Calculated properties

Calculations on InAlO₃ in R3, rhombohedral (+2.25% biaxial strain in the (0001) plane) with PBEsol yield a mean atomic volume of 11.2 Å^3/atom.
Calculations on SiGe in P6̄m2, hexagonal (-2% uniaxial strain along [11-20]) with PBEsol yield a cell length a of 3.898 Å, a c of 6.457 Å, a density of 3.988 g cm⁻³, a mean nearest-neighbor separation of 2.369 Å, a minimum distance from Si to its nearest neighbors of 2.361 Å and a d_max from Si to its first coordination shell of 2.392 Å.